First-principles data

Compound	Space group	System	Method	Sn isomer shift relative to CaSnO$_{3}$ or SnO$_{2}$ [mm/s]	tin quadrupole splitting Δ [mm/s]	V$_{zz}$ at the Sn nucleus [×10²¹ V/m²]	η of the EFG at Sn
KSnSb	P63mc	119Sn Mössbauer spectrum	r2SCAN+rVV10	2.40	1.14	-13.8	0.00
stannite copper iron tin sulfide	-	Sn-119 Mossbauer data	DFT (r2SCAN)	1.79	-0.10	1.19	0.11
barium tin arsenide Ba$_{3}$Sn$_{2}$As$_{4}$	C2/c	Sn-119 Mossbauer data	r2SCAN+rVV10	1.87	0.86	-9.90	0.52
MgCrSnCl6	Cc	119Sn Mössbauer spectrum	r2SCAN+rVV10	4.28	-0.39	4.48	0.58
nickel tin sulfide Ni$_{3}$SnS$_{4}$	C2	Sn-119 Mossbauer data	DFT (r2SCAN)	2.00	-0.10	1.06	0.94
Ba2CaSn6	P-3m1	119Sn Mössbauer spectrum	DFT (r2SCAN)	2.30	1.27	-14.1	0.73
intermetallic La$_{2}$Au$_{4}$Zn$_{3}$Sn	P-4m2	Sn-119 Mossbauer data	DFT (r2SCAN)	1.74	0.57	-6.85	0.00
tin tantalum sulfide SnTaS$_{4}$	C2/m	Sn-119 Mossbauer data	r2SCAN+rVV10	1.96	-0.40	4.84	0.23
SnGe$_{2}$O$_{6}$	C2/c	Sn-119 Mossbauer data	DFT (r2SCAN)	0.02	0.55	-6.34	0.54
intermetallic Ti$_{6}$IrSn$_{2}$	P-62m	Sn-119 Mossbauer data	DFT (r2SCAN)	1.72	-1.54	18.6	0.03
bismuth gold tin telluride BiAuSnTe$_{3}$	P2$_{1}$/m	Sn-119 Mossbauer data	r2SCAN+rVV10	3.57	-0.52	5.87	0.62
intermetallic Cu$_{2}$TiSn	P6$_{3}$/mmc	Sn-119 Mossbauer data	DFT (r2SCAN)	1.43	-0.38	4.61	0.00
AgGa4Sn	C2/m	119Sn Mössbauer spectrum	DFT (r2SCAN)	2.11	0.55	-6.20	0.67
intermetallic Ti$_{5}$Sn$_{2}$	C2/m	Sn-119 Mossbauer data	DFT (r2SCAN)	1.59	-0.38	4.34	0.51
Pd2Pt3Sn2	C2/m	119Sn Mössbauer spectrum	DFT (r2SCAN)	1.45	0.60	-7.23	0.14
K5SnBi3	P21/c	119Sn Mössbauer spectrum	r2SCAN+rVV10	1.99	0.44	-5.03	0.54
Sn(PO$_{4}$)F	Pnma	Sn-119 Mossbauer data	DFT (r2SCAN)	-0.28	-1.52	18.2	0.19
cadmium tin chloride CdSnCl$_{4}$	P2/m	Sn-119 Mossbauer data	r2SCAN+rVV10	4.40	-0.33	3.64	0.75
intermetallic Ni$_{9}$Ga$_{2}$Sn	P4/mmm	Sn-119 Mossbauer data	DFT (r2SCAN)	1.41	-0.17	2.07	0.00
intermetallic Mg$_{8}$Pt$_{2}$Sn	C2/m	Sn-119 Mossbauer data	DFT (r2SCAN)	2.00	-0.52	6.14	0.30
lanthanum palladium tin antimonide LaPd$_{2}$SnSb	P4/nmm	Sn-119 Mossbauer data	DFT (r2SCAN)	1.79	1.14	-13.7	0.00
AgIn2GaSn	P4/nmm	119Sn Mössbauer spectrum	DFT (r2SCAN)	2.63	-0.17	2.04	0.00
intermetallic Fr$_{2}$SnBi$_{2}$	Ibam	Sn-119 Mossbauer data	r2SCAN+rVV10	2.02	0.07	-0.81	0.73
intermetallic Ba$_{2}$PdSn$_{6}$	P-3m1	Sn-119 Mossbauer data	DFT (r2SCAN)	2.36	0.87	-10.1	0.48